Calculated properties

Within CCSD(T)//PBE0-D3(BJ), the gas-phase reaction TiEt4 + H2O → TiEt3(OH) + C2H6 (remark: not checked against measurements) is found to have a reaction enthalpy at 298 K of -182.6 kJ/mol.

Within ωB97M-V/SMD//B3LYP-D4, the aqueous cleavage of the Si-N bond of Si(NH2)(OH)2-NH2 (a cluster model of silicon nitride) by acid hydrolysis with H3O⁺ (3 further explicit waters, etchant at 1 mol/L, associative path) (remark: this method missed its lab check; in ωB97M-V/SMD it lies below a neighboring minimum, so is no barrier from that side) is found to have a Gibbs energy of the second transition state relative to the separated reactants (H transfer, 25 °C) of -7.3 kJ/mol and a Gibbs energy of the third transition state relative to the separated reactants (2 H transfers, 25 °C) of -3.2 kJ/mol.

Nb in Im-3m (in tension along [100], other stresses relaxed) was studied in PBEsol, where its true tensile stress (at 1% tensile strain) equals 1.81 GPa, its true tensile stress (at 2.5% tensile strain) equals 4.33 GPa and its true tensile stress (at 5% tensile strain) equals 7.99 GPa.

Within LAK on r2SCAN geometries, an O vacancy holding one H (charge 0; as H on metal; the missing O was bonded to 3 Ga; nearest metals Ga at 1.8 Å, Ga at 2.2 Å, Ga at 2.2 Å, Ga at 3.0 Å and Ga at 3.2 Å) in amorphous Ga2O3 (remark: not checked against measurements; a learned potential made the glass; this form is never the stable one in HSE06) is found to have a standard deviation of the whole ESR pattern from In, Ga and H hyperfine splittings of 177.7 mT, a standard deviation of the whole ESR pattern from In, Ga and H hyperfine splittings (without the nucleus that adds most) of 51.5 mT and a participation ratio of the spin (as a share of a cell of about 180 atoms) of 0.023.